Computed values

According to DFT-r2SCAN, a free-standing 0.87 nm diameter [100] nanowire of cubic metallic silver (Fm-3m, no. 225) (14 atoms per repeat, 300 K, current along the wire, by projection on atomic spheres) has a G_undercoordinated/G_total (ballistic) of 87.0 %. At the DFT-r2SCAN level, a Zn atom (bonded to 4 O; 3.98 Å from the defect) at an O vacancy holding one H (charge -1; as H on metal; the missing O was bonded to 3 In and 1 Zn; nearest metals Zn at 1.8 Å, In at 2.2 Å, In at 2.7 Å, In at 2.8 Å and In at 3.4 Å) in a-In–Ga–Zn–O with cation ratio In:Ga:Zn = 2:1:1 (remark: not checked against measurements; a learned potential made the glass; it may ionize in a larger cell; metals trap two of the electrons, and in HSE06 such forms are almost never as stable as charge +1; without the cell's charged background, about 0.2 eV higher per unit of positive charge; with the core hole its sign may differ) shows an initial-state contribution to the Zn 1s binding energy shift from the average over Zn atoms in the defect-free film of -0.23 eV and a Zn 1s binding energy shift without final-state effects, relative to the same atom in the absence of the defect of -0.36 eV. According to ωB97M-V without VV10//ωB97X-D3(BJ), gaseous Ni(O)H (name: hydridooxonickel) (remark: not checked against measurements; a ground state's spin is unsure) has a mean static electronic polarisability of 4.84 Å3. According to r2SCAN with a full core hole, an O atom (neighbours Zn at 1.89 Å (which has 4 O), Zn at 1.99 Å (5 O), In at 2.15 Å (5 O), In at 2.39 Å (4 O); 3.57 Å from the defect) at an O vacancy (charge 0; the missing O was bonded to 2 In and 1 Ga; nearest metals In at 1.7 Å, In at 1.9 Å, Ga at 2.3 Å, In at 3.3 Å and In at 3.7 Å) in a-In–Ga–Zn–O with cation ratio In:Ga:Zn = 3:1:2 (remark: such values missed their lab check; a learned potential made the glass; it may ionize in a larger cell) has an oxygen K-edge absorption threshold shift ΔE relative to the same atom in the absence of the defect of -0.13 eV and an O K-edge XAS spectral centroid relative to that of the same atom in the absence of the defect of 0.05 eV.